At the r2SCAN level, an O atom (bonded to 4 In; 2.90 Å from the defect) at interstitial H (charge +1; as a hydroxyl; nearest metals In at 2.5 Å, In at 2.6 Å, In at 2.7 Å, In at 2.8 Å and In at 3.0 Å) in am-In₂O₃ (remark: such values missed their lab check; a learned potential made the glass) shows a ¹⁷O quadrupole coupling C_Q (eQV_zz/h) of 2.27 MHz and an EFG asymmetry parameter η of 0.66.